{"formula": "cubic Ru4NiRh3P4", "sg": "P-43m, No. 215", "xc": "HSEsol", "mean atomic volume [Å³/atom]": 13.2}